Simulation summary

diffusion of the O interstitial or interstitialcy along the Σ13 (31-40) twin boundary in WC-type TaN was studied in r2SCAN (remark: not checked against measurements), where its energy barrier to migration along [0001] equals 2.40 eV, its energy barrier to migration along [5-720] equals 6.88 eV, its minimum migration barrier over directions, relative to the bulk value equals -1.86 eV and its migration barrier in the easiest direction minus the bulk's, plus the segregation energy equals -5.55 eV.